Computed values

PET-OMAD-S (machine-learned potential) gives orthorhombic CaGeTe$_{2}$ (space group Imma, orthorhombic) a B$_{0}$ of 45 GPa. HSE06 hybrid DFT predicts that cubic Hf$_{5}$SnN$_{8}$ (space group F-43m, cubic) has a B$_{0}$ of 223 GPa. HSE06 hybrid DFT gives Ca2CdO3 (space group Immm) a B$_{0}$ of 123 GPa. DFT-LDA gives cubic Cr$_{7}$Sn (space group Pm-3, cubic) a B$_{0}$ of 211 GPa. GGA-PBEsol predicts that ScBiO4 (space group Cmmm) has a B$_{0}$ of 159 GPa. PET-OMat-S (machine-learned potential) predicts that orthorhombic TaTiP (space group Pnma, orthorhombic) has a B$_{0}$ of 187 GPa. r²SCAN+rVV10 gives monoclinic PdSnSe$_{4}$ (space group P2$_{1}$/c, monoclinic) a B$_{0}$ of 58 GPa. PET-OMat-S (machine-learned potential) predicts that cubic RbTlCu$_{2}$H$_{4}$ (space group F-43m, cubic) has a B$_{0}$ of 55 GPa. MACE-MPA-0 (machine-learned potential) gives tetragonal Fe$_{3}$GaAl$_{2}$ (space group P4/mmm, tetragonal) a B$_{0}$ of 128 GPa. GGA-PBEsol predicts that tetragonal Hf$_{7}$Mo (space group P4/mmm, tetragonal) has a B$_{0}$ of 114 GPa. r2SCAN meta-GGA predicts that tetragonal Cr$_{4}$Mg (space group I4/m, tetragonal) has a B$_{0}$ of 187 GPa. HSE06 hybrid DFT predicts that hexagonal YPdSi (space group P6$_{3}$/mmc, hexagonal) has a B$_{0}$ of 95 GPa. r2SCAN meta-GGA predicts that hexagonal NbAu$_{2}$ (space group P6/mmm, hexagonal) has a B$_{0}$ of 196 GPa. PET-MAD-S 1.6 (machine-learned potential) predicts that rhombohedral Hf$_{2}$NbMo$_{3}$ (space group R-3m, rhombohedral) has a B$_{0}$ of 170 GPa. SevenNet-0 (machine-learned potential) gives tetragonal PtCu$_{2}$Al$_{3}$ (space group P4/mmm, tetragonal) a B$_{0}$ of 142 GPa. SevenNet-l3i5 (machine-learned potential) predicts that orthorhombic La$_{4}$CoBi$_{2}$ (space group Cmmm, orthorhombic) (remark: doubtful: it relaxed to a cell whose proportions differ from the given one's by over 8%) has a B$_{0}$ of 46 GPa. r2SCAN meta-GGA gives tetragonal TiMnIrCu (space group P4$_{2}$/mmc, tetragonal) (remark: doubtful) a B$_{0}$ of 173 GPa. rev-vdW-DF2 gives trigonal TePCl (space group P3m1, trigonal) (at the lattice parameters of TeAsCl) a B$_{0}$ of 19 GPa. GGA-PBEsol gives Sc4WMn5 (space group P4/mmm) a B$_{0}$ of 116 GPa. MACE-MPA-0 (machine-learned potential) gives tetragonal ZrMn$_{2}$Ga$_{3}$ (space group P4/mmm, tetragonal) (remark: doubtful: it relaxed to a cell whose proportions differ from the given one's by over 8%) a B$_{0}$ of 89 GPa. GGA-PBEsol gives Ba2Ir2Al7Cd (space group P2/m) a B$_{0}$ of 56 GPa. SevenNet-l3i5 (machine-learned potential) predicts that Sc3TiSn2N2 (space group P3m1) has a B$_{0}$ of 115 GPa. HSE12s gives NiWP2 (space group P63/mmc) a B$_{0}$ of 215 GPa. r2SCAN meta-GGA predicts that orthorhombic ScGaGe (space group Cmcm, orthorhombic) has a B$_{0}$ of 87 GPa. r2SCAN meta-GGA gives C15 TaCo$_{2}$ (space group Fd-3m, cubic) a B$_{0}$ of 231 GPa. MACE-MPA-0+D3(BJ) (machine-learned potential) predicts that trigonal KTlHg$_{2}$Sb$_{2}$ (space group P-3m1, trigonal) has a B$_{0}$ of 24 GPa. PET-MAD-S 1.6 (machine-learned potential) gives orthorhombic Sc$_{6}$Zn$_{5}$Al (space group Cmmm, orthorhombic) a B$_{0}$ of 72 GPa. HSE06 hybrid DFT gives Mo3Au (space group Pm-3n) a B$_{0}$ of 271 GPa. EAM (force field) gives WCo3Ni4 (space group I4/mmm) a B$_{0}$ of 192 GPa. PET-MAD-S 1.6 (machine-learned potential) gives hexagonal Ti$_{4}$PbC$_{2}$Se (space group P-6m2, hexagonal) a B$_{0}$ of 125 GPa. MACE-MPA-0 (machine-learned potential) predicts that hexagonal MgSc$_{2}$N (space group P6$_{3}$/mmc, hexagonal) has a B$_{0}$ of 64 GPa. EAM (force field) gives tetragonal Cu$_{3}$CoPtNi (space group P4mm, tetragonal) (remark: doubtful: it relaxed to a cell whose proportions differ from the given one's by over 8%) a B$_{0}$ of 156 GPa.